First-principles data

formula; symmetry; case; functional; remark; result
BaCuSb; P63/mmc; (0001) surface, ending in half a plane of Ba over CuSb; r2SCAN+rVV10; -; mean tensile surface stress (τ_11 + τ_22)/2 0.3 N/m
Li5La5Si4N12; P-4b2; Si vacancy; r2SCAN with HSE06 band edges; -; "(+2/+1) defect level above the top of the valence band 1.66 eV; (+2/+1) defect level below the bottom of the conduction band 1.88 eV; (-1/-2) defect level above the top of the valence band 2.18 eV; (-1/-2) defect level below the bottom of the conduction band 1.36 eV; (-2/-4) defect level above the top of the valence band 2.20 eV; (-2/-4) defect level below the bottom of the conduction band 1.34 eV"
AgZnPS₄; Pna2₁; antisite Ag on the Zn sublattice (Ag_Zn); r2SCAN with HSE06 band edges; further charges may be stable; "unpaired-spin count for q = +1 0.00; unpaired-spin count for q = 0 1; unpaired-spin count for q = -1 0.00; unpaired-spin count for q = -3 0.00"
anti-PbO-type cobalt(II) selenide; -; (001)-oriented surface, outermost layer Se, subsurface 2 Co; r2SCAN+rVV10; -; specific surface energy 0.24 J m⁻²
ordered Hf₀.₅Zr₀.₅S₃; Pm; (001)-oriented surface, outermost layer 2 S, subsurface Hf, from the bulk band edges; HSE06 hybrid DFT; -; electron affinity 4.78 eV
ordered Mg₀.₅Cd₀.₅Te; R3m; antisite Mg on the Cd sublattice (Mg_Cd), in the growth that favours it most; r2SCAN+rVV10 with HSE06 band edges; -; defect formation energy at mid-gap 0.01 eV
Te₂SO₇; Pmn2₁; neutral S-site vacancy (V_S), S-rich; r2SCAN+rVV10; -; defect formation energy 7.88 eV
InAsS₃; Cmc2₁; substitutional Ni impurity at the As site (Ni_As); r2SCAN+rVV10 with HSE06 band edges; -; "unpaired-spin count for q = +1 0.00; unpaired-spin count for q = 0 1; unpaired-spin count for q = -1 2; unpaired-spin count for q = -3 2"
chalcopyrite cadmium tin arsenide; -; (101)-oriented surface, outermost layer As, subsurface Cd, As and Sn; r2SCAN+rVV10; -; workfunction 4.48 eV
Tutton's salt Cs₂Fe(SO₄)₂·6H₂O; -; (102̄)-oriented surface, outermost layer H (out of OH), subsurface O, 2 H, H, O (out of OH) and OH; r2SCAN+U; -; "onset of empty surface states below the bulk CB edge 0.48 eV; mean tensile surface stress (τ_11 + τ_22)/2 0.3 N/m"
BeZnSn₂As₄; I4̄; (001)-oriented surface, outermost layer half a plane of As, subsurface BeSn, from the bulk band edges; r2SCAN meta-GGA; -; ionization potential (IP) 5.15 eV
Ba₈Rh₂Au₃; C2/m; -; r2SCAN meta-GGA; -; bandgap calculated with spin–orbit coupling (SOC) 0.00 eV